{"compound": "Sn2SSe3", "space_group": "P2_1/m", "system": "two-dimensional (2D) nanosheet, 1L", "method": "r2SCAN+D3(BJ)", "harmonic mean of the directional hole effective masses [mₑ]": 0.357}
{"compound": "YGaAl2O6", "space_group": "R32", "method": "LDA", "remark": "doubtful", "harmonic mean of the directional hole effective masses [mₑ]": 1.691}